Crystal & Space group & Functional & Result \\
\hline
La-Zn-Ga compound La₂Zn₅Ga₃ & P4̄m2 & DFT-HSE06 & volume per atom 20 Å^3/atom \\
LiSr₂AgO₄ (lithium strontium silver oxide) & P4/mmm & DFT-PBEsol & enthalpy of formation -1.9 eV/atom \\